crystal & space group & method & formation energy per atom [eV per atom] & measured \\
\hline
ZrO$_{2}$ & P$\bar{4}$3m & r2SCAN & -3.7 & ZrO2 (monoclinic, P21/c): formation enthalpy = -261.5 kcal/mol, or -3.78 eV/atom (298 K) \\
BaH$_{2}$S$_{2}$ & Cmc2$_{1}$ & r2SCAN+rVV10 & -1.1 & - \\